First-principles data

Calculations on beta-Mg2P2O7 (C2/m) with DFT (LDA) (remark: doubtful: it includes the strain energy of another functional's geometry) yield a formation energy of -2.8 eV/atom. Calculations on InS3Y4 (I4/mmm, No. 139) with WC (remark: doubtful: it includes the strain energy of another functional's geometry) yield a formation energy of -1.7 eV/atom.